{"compound": "cleavage of the Al–O bond by H₂O₂ (O–O bond retained) in water for the Al(OH)₂(H₂O)-OAl(OH)₂(H₂O) cluster model of Al₂O₃", "system": "microsolvated by 3 extra waters, 1 mol/L etchant, metal binds the entering ligand first", "method": "ωB97M-V/SMD//B3LYP-D4", "remark": "this method missed its lab check; the change with temperature is unreliable; the metal has fewer neighbors than in many solids, so may react far more easily than its film; the metal may hold too few waters; ωB97M-V's barriers on metals are below measured ones; forms with a further bridge, which can be much lower, were left out", "Gibbs energy barrier at 80 °C (largest rise from the reactants or any minimum reached first) [kJ/mol]": 52.6, "log10 of the Eyring rate per bond in s⁻¹ (80 °C, 1 mol/L of etchant)": 5.1}
{"compound": "Ge(111) terminated with one Cl per outermost Ge atom", "system": "removal of one surface atom as GeCl(g), lateral cell area of 1.25 nm²", "method": "RPBE//r2SCAN+rVV10", "remark": "not checked against measurements; an upper bound", "removal energy (at the easiest site found, with any ligands taken from the surface) [eV]": 2.79}
{"compound": "SiHCl₃ + GeH₃ → SiHCl₂ + GeH₃Cl (abstraction, gas phase)", "method": "transition-state theory with Eckart tunneling on CCSD(T)//ωB97X-D3(BJ)", "remark": "this method's rates of abstraction were about tenfold off measurements; its basis overbinds saddles with such heavy atoms, so the barrier is probably too low", "log10 of the rate constant in cm³ molecule⁻¹ s⁻¹ (100 °C, high-pressure limit)": -26.2, "log10 of the rate constant in cm³ molecule⁻¹ s⁻¹ (200 °C, high-pressure limit)": -23.3, "log10 of the rate constant in cm³ molecule⁻¹ s⁻¹ (300 °C, high-pressure limit)": -21.4, "log10 of the rate constant in cm³ molecule⁻¹ s⁻¹ (400 °C, high-pressure limit)": -20.0}
{"compound": "reaction SiH3Cl* → SiH3* + Cl* on Si-terminated PtSi(011) (axes b < a < c) precovered with 3.8 CH3 per nm²", "system": "simulation cell of 1.58 nm² in the surface plane", "method": "harmonic transition-state theory on r2SCAN+rVV10//rev-vdW-DF2", "remark": "the same calculation in rev-vdW-DF2 missed its lab check on clean surfaces' barriers", "log10 of the forward rate constant in s⁻¹ (200 °C)": 6.6, "log10 of the forward rate constant in s⁻¹ (300 °C)": 7.5, "log10 of the forward rate constant in s⁻¹ (400 °C)": 8.1, "log10 of the backward rate constant in s⁻¹ (300 °C, per site at unit coverages)": -6.2, "log10 of the reaction probability per collision from the gas (300 °C, if the layer doesn't block it)": -4.4}
{"compound": "rutile (TiO₂)", "system": "Ta(Ti), charge 0, spin 1/2, about C2v symmetry, nucleus: Ti with 6 O at 1.86 to 2.03 Å, 2.86 Å from the atom with the most spin, the higher in isotropic coupling's size of 2 such", "method": "HSE", "remark": "hardly checked against measurements for such a metal; the defect's images may have set the spin's place; much of the isotropic part may be the PAW potential's error; the orbital term is left out, and may be large", "principal ⁴⁷Ti hyperfine value (smallest in size) [MHz]": -0.67, "principal ⁴⁷Ti hyperfine value (middle in size) [MHz]": 1.64, "principal ⁴⁷Ti hyperfine value (largest in size) [MHz]": 3.16, "core-polarization part of the isotropic ⁴⁷Ti hyperfine coupling [MHz]": 4.38}
{"compound": "wurtzite GaN", "space_group": "P6₃mc", "system": "In(Ga)-Hᵢ, ground-state configuration in each charge state", "method": "DD-r2SCAN", "remark": "not checked against measurements", "relaxation volume (charge -1, Fermi level at the valence band top) [Å³]": 11.1, "relaxation volume (charge -1, Fermi level at the conduction band bottom) [Å³]": 5.0, "slope of the formation energy with tensile biaxial strain in the (001) plane (charge -1, Fermi level at the valence band top) [meV/%]": -160, "slope of the formation energy with tensile strain under uniaxial stress along [100] (charge -1, Fermi level at the valence band top, minimum over orientations) [meV/%]": -57, "slope of the formation energy with tensile strain under uniaxial stress along [100] (charge -1, Fermi level at the valence band top, maximum over orientations) [meV/%]": -47}
{"compound": "Si–H hydrolysis step for Si(SiH₃)₂F-H in water, facilitated by H₃PO₄ (silicon cluster model)", "system": "associative pathway, 3 additional explicit waters, etchant concentration 1 mol/L", "method": "PBE0-D3(BJ)/SMD//B3LYP-D4", "remark": "this method missed its lab check", "Gibbs energy of the reactant complex relative to the separated reactants (25 °C) [kJ/mol]": 12.3, "Gibbs energy of the first transition state relative to the separated reactants (Si-O forms, 25 °C) [kJ/mol]": 82.2, "Gibbs energy of the first intermediate relative to the separated reactants (adduct, 25 °C) [kJ/mol]": 60.5, "Gibbs energy of the second intermediate relative to the separated reactants (adduct, 25 °C) [kJ/mol]": 60.2, "Gibbs energy of the third transition state relative to the separated reactants (Si-H breaks and H transfer, 25 °C) [kJ/mol]": 73.5, "Gibbs energy of the product complex relative to the separated reactants (25 °C) [kJ/mol]": -41.9}
{"compound": "(010) slab in vacuum with 9 cation layers cleaved from bulk θ-Al₂O₃ (space group C2/m)", "system": "11.8 x 2.9 x 5.6 Å reference cell for hkl, uncovered surfaces", "method": "r2SCAN+rVV10", "remark": "not checked against measurements", "surface energy (mean of both faces) [J/m2]": 2.15, "energy relative to the bulk α (corundum, R-3c) phase [meV per cation]": 553.8}
{"compound": "4H-SiC", "space_group": "P63mc", "system": "N on C's site next to a vacancy of Si, on the hexagonal site of C and the quasi-cubic site of Si, net spin 2 μB at charge -1 and 1 μB at charge -2", "method": "r²SCAN", "remark": "such barriers missed their lab check, and real ones can be far lower", "Marcus capture barrier (electron capture at charge -1) [eV]": 0.13}
{"compound": "(101) surface of α-cristobalite SiO₂ with 4.9 Q³ silanols/nm²", "system": "band of the O-H stretch of OH bonded to Hf (mixed with the O-H stretch of OH bonded to Hf and In; one mode per cell) at the reacting site after the step Hf-O-H* + InMe3 → Hf-O-InMe2* + CH4 (earlier: HfCl4 binds at O-H and loses Cl as HCl, then H2O replaces the grafted group's Cl with OH, releasing HCl (three times)), lateral cell size 1.6 nm²", "method": "GGA-PBEsol", "remark": "not checked against measurements; noisy force constants; the product may have lower forms", "infrared intensity (per cell, field normal to the surface) [km/mol]": 1.2}
{"compound": "monoclinic Ga₂O₃", "system": "vanadium substitutional on gallium, q = +2 defect on the Ga(oct) site, excl. free-carrier scattering, directional avg.", "method": "PBEsol (partly with r2SCAN force constants) + T-matrix and Boltzmann transport", "remark": "the same calculation in r2SCAN missed its lab check on dopants that give free carriers; the defect's scattering is probably a little low; the change in the bonds probably reaches beyond the atoms calculated", "threshold defect concentration (lowering the lattice thermal conductivity at 300 K by 10%) [cm⁻³]": 3.9e+19, "threshold defect concentration (lowering the lattice thermal conductivity at 300 K by 50%) [cm⁻³]": 6.7e+20}
{"compound": "RuSi", "space_group": "Pm3̄m", "system": "vacancy-assisted niobium migration, on the Si sublattice, in a pair with one Si vacancy", "method": "r²SCAN", "remark": "this method missed its lab check; may not be converged with the cell's size", "activation energy of diffusion at a fixed vacancy concentration [eV]": 3.91}
{"compound": "amorphous In-Zn oxide (In:Zn = 5:1)", "system": "O atom (bonded to 4 In at 2.10 to 2.33 Å), defect-free, quenched sample 4", "method": "r²SCAN", "remark": "such values missed their lab check; a learned potential made the glass", "quadrupole coupling C_Q of ¹⁷O [MHz]": 1.67, "field-gradient asymmetry η": 0.74}
{"compound": "MgO", "space_group": "Fm3̄m", "system": "Na(Mg)-V(O), charge 0, spin 1/2, about C4v symmetry, nucleus: O with 6 Mg at 2.09 to 2.11 Å, 6.33 Å from the atom with the most spin, mean of 4 alike", "method": "DD-PBE0 on HSE06 geometries", "isotropic ¹⁷O hyperfine coupling a [MHz]": -1.07, "axial ¹⁷O hyperfine coupling b (A∥ = a + 2b) [MHz]": -0.12, "quadrupole coupling eQVzz/h of ¹⁷O [MHz]": 0.09, "net spin on the atom (in its Voronoi cell) [electrons]": 0.001}
{"compound": "bare Ir(111)", "system": "gain peak (mostly the antisymmetric deformation of CH3 bonded to Si) in the infrared difference spectrum (after less before, reacting groups only, field normal to the surface, 20 cm-1 line width) of the step SiHMe3 → SiMe3* + H*, 1.0 nm² cell", "method": "r2SCAN+rVV10", "remark": "such values missed their lab check in r2SCAN+rVV10; the product may have lower forms", "harmonic wavenumber [cm-1]": 1431}
{"compound": "In-Ga-Zn oxide (amorphous, 5:1:6 metal atomic ratio)", "system": "Zn atom (bonded to 5 O; 3.65 Å from the defect) at interstitial H (charge -1; as a hydroxyl; nearest metals Zn at 2.2 Å, Zn at 2.4 Å, In at 2.5 Å, Zn at 2.7 Å and In at 2.7 Å)", "method": "HSE06 on r2SCAN geometries", "remark": "such values missed their lab check; a learned potential made the glass; it may ionize in a larger cell; metals trap two of the electrons, and in HSE06 such forms are almost never as stable as charge +1", "quadrupole coupling C_Q of ⁶⁷Zn [MHz]": 25.2}
{"compound": "Pt_2 on ML 1T-PtSe₂", "system": "prior to any reaction with the substrate", "method": "HSE06+D3(BJ)//r2SCAN+rVV10", "remark": "the same calculation in r2SCAN+rVV10 missed its lab check; rests on an intact structure that is metastable against reacting with the surface", "energy of the heaped or upright form less the flat-lying form [eV]": 1.42}
{"compound": "additional tungsten atom in the amorphous Al₃O₃N matrix", "system": "charge state q = +1, electron chemical potential at midgap, average over the cells' most stable sites", "method": "HSE06 on r2SCAN geometries", "remark": "not checked against measurements; a learned potential made the glass", "solution energy (against a free W atom) [eV]": -3.02}
{"compound": "Si–O bond breaking in SiF₃-OGa(OH)₂(H₂O) (a cluster representing gallium silicate) via H₃O⁺-assisted hydrolysis in water", "system": "associative pathway, 3 additional explicit waters, etchant concentration 1 mol/L", "method": "LC-ωPBE-D3(BJ)/SMD//B3LYP-D4", "remark": "this method missed its lab check; the change with temperature is unreliable; the metal has fewer neighbors than in many solids, so may react far more easily than its film; the metal may hold too few waters; forms with a further bridge, which can be much lower, were left out", "log10 of the Eyring rate per bond in s⁻¹ (80 °C, 1 mol/L of etchant)": 6.7, "log10 of the Eyring rate per bond in s⁻¹ (160 °C, 1 mol/L of etchant)": 5.9}
{"compound": "subsurface N interstitial in Mo(111)", "system": "N coverage 9.7 atoms/nm² (5 per cell), most weakly bound atom at its most stable site 2.15–4.3 Å below the surface, the rest staying adsorbed", "method": "r2SCAN+rVV10 on rescaled rev-vdW-DF2 geometries", "remark": "the same calculation in rev-vdW-DF2 missed its lab check on pure metals; the layer reconstructs the surface, and other reconstructions may be lower", "energy relative to N on the surface [eV]": 1.18}
{"compound": "SiHI₂ adsorbed on the Br-precovered (6.4 nm⁻²), Si-terminated (112) surface of tetragonal WSi₂", "system": "simulation cell of 1.24 nm² in the surface plane", "method": "rev-vdW-DF2", "remark": "this method missed its lab check on clean surfaces; the surface itself rearranges; the layer rearranges into a higher form than its reference, and a lower one may exist; an adsorbed state may be short-lived; the layer has a lower arrangement that the search missed", "change in adsorption energy from the clean surface (positive if weaker) [eV]": 1.21}
{"compound": "O vacancy near the amorphous Al₂O₃/amorphous SiO₂ interface", "system": "z = 3.2 Å into a-Al₂O₃ (z = 0 at interface 2), bonding neighbors: 3 Al", "method": "HSE", "remark": "one site in one model", "net spin moment (charge state 0) [μB]": 0.00, "shortest distance across the vacancy, Al-Al (charge state 0) [Å]": 2.67}
{"compound": "*Al(CH₃CH(CH₂)CH₃)3F → *Al(CH₃CH(CH₂)CH₃)2F + *CH₃CH(CH₂)CH₃ on RuAl(110) (Al/Ru termination)", "method": "RPBE//rev-vdW-DF2", "activation barrier from the adsorbed reactant [eV]": 0.34}
{"compound": "hydroxylated m-HfO₂(001) at a bridging OH coverage of 7.6 nm⁻²", "system": "N atom (in C12H29N3Ta; bonded to 2 C and Ta, and to Hf of the surface) of the adsorbed product of the step O-H* + Ta(NtBu)(NEt2)3 → O-Ta(NtBu)(NEt2)2* + HNEt2, areal coverage of 0.95 per square nanometer", "method": "HSE06 ΔSCF on r2SCAN+rVV10 geometries", "remark": "its lab check passed, but had no case like this; the product may have lower forms", "core-level N 1s binding energy (from the vacuum level of the adsorbate-free surface, calibrated to one measured line) [eV]": 402.82}
{"compound": "Si₃H₈* → SiH₃SiH₂SiH₂* + H* on Cl-precovered, Si-terminated NiSi₂(111) (8.7 Cl/nm²)", "system": "simulation cell of 1.15 nm² in the surface plane", "method": "harmonic transition-state theory on r2SCAN+rVV10//rev-vdW-DF2", "remark": "the same calculation in rev-vdW-DF2 missed its lab check on clean surfaces' barriers; the surface itself rearranges; the layer rearranges into a higher form than its reference, and a lower one may exist", "log10 of the forward rate constant in s⁻¹ (200 °C)": -5.1, "log10 of the forward rate constant in s⁻¹ (300 °C)": -2.1, "log10 of the forward rate constant in s⁻¹ (400 °C)": -0.1, "log10 of the backward rate constant in s⁻¹ (300 °C, per site at unit coverages)": 5.9, "log10 of the reaction probability per collision from the gas (300 °C, if the layer doesn't block it)": -15.5}
{"compound": "ZrB₂", "space_group": "P6/mmm", "system": "Liᵢ", "method": "r²SCAN", "remark": "not checked against measurements; may not be converged with the cell's size", "solution energy (against bulk Li) [eV]": 5.79}
{"compound": "C", "space_group": "Fd3̄m", "system": "Ni(C), charge +1, spin 1/2, about C2v symmetry, nucleus: C with 3 C at 1.51 to 1.52 Å and 1 Ni at 1.78 Å, 1.78 Å from the atom with the most spin, mean of 2 alike", "method": "r2SCAN on HSE06 geometries", "remark": "in a test radical the isotropic part was over 25% off the all-electron value", "isotropic ¹³C hyperfine coupling a [MHz]": -6.34, "axial ¹³C hyperfine coupling b (A∥ = a + 2b) [MHz]": -0.97}
{"compound": "isolated Fe adatom on Os(0001)", "method": "transition-state theory on PBEsol with r2SCAN+rVV10's prefactor", "remark": "the same calculation in r2SCAN+rVV10 missed its lab check on barriers", "rate per path of hopping in the easiest direction (25 °C) [s⁻¹]": 4.3e+06, "rate per path of hopping in the easiest direction (100 °C) [s⁻¹]": 6.4e+07, "rate per path of hopping in the easiest direction (250 °C) [s⁻¹]": 1.4e+09, "rate per path of hopping in the easiest direction (400 °C) [s⁻¹]": 7.7e+09}
{"compound": "bixbyite In₂O₃", "space_group": "Ia3̄", "system": "Nᵢ, charge +2, spin 1/2, about C1 symmetry, nucleus: O with 1 N at 1.34 Å and 2 In at 2.21 to 2.27 Å, 1.34 Å from the atom with the most spin", "method": "HSE", "isotropic ¹⁷O hyperfine coupling a [MHz]": -15.0, "axial ¹⁷O hyperfine coupling b (A∥ = a + 2b) [MHz]": -26.7, "quadrupole coupling eQVzz/h of ¹⁷O [MHz]": -10.9, "field-gradient asymmetry η": 0.47, "net spin on the atom (in its Voronoi cell) [electrons]": 0.140, "net s spin on the atom (in its PAW sphere) [electrons]": 0.002}
{"compound": "In-Ga-Zn oxide (amorphous, 5:1:3 metal atomic ratio)", "system": "O atom (neighbours Ga at 1.82 Å (which has 4 O), In at 2.11 Å (6 O), In at 2.30 Å (5 O); 3.31 Å from the defect) at an O vacancy holding one H (charge +1; as H on metal; the missing O was bonded to 4 In; nearest metals In at 2.0 Å, In at 2.0 Å, In at 2.3 Å, In at 3.6 Å and In at 3.6 Å)", "method": "LAK ΔSCF on r2SCAN geometries", "remark": "not checked against measurements; a learned potential made the glass; without the cell's charged background, about 0.2 eV higher per unit of positive charge", "core-level O 1s binding-energy shift (relative to its element's mean in the defect-free film) [eV]": -0.41}
{"compound": "SiH₃CH₃* → SiH₂CH₃* + H* step on a CoSi(100) slab with Co/Si termination and 0.6 iPr-dad per nm² already adsorbed", "system": "1.56 nm² cell, iPr-dad: 1,4-diisopropyl-1,4-diazabutadiene", "method": "rev-vdW-DF2", "remark": "this method missed its lab check on clean surfaces' barriers; the clean surface's value is doubtful; the clean surface's cell may differ in width", "energy of the transition state less that on the clean surface, both relative to the gas [eV]": -0.01}
{"compound": "wurtzite AlN", "space_group": "P6₃mc", "system": "Ti(Al), charge -1, spin 1, about C3v symmetry, nucleus: Al with 4 N at 1.84 to 1.92 Å, 3.22 Å from the atom with the most spin, mean of 3 alike", "method": "DD-PBE0 on HSE06 geometries", "quadrupole coupling eQVzz/h of ²⁷Al [MHz]": -5.40, "net spin on the atom (in its Voronoi cell) [electrons]": 0.011}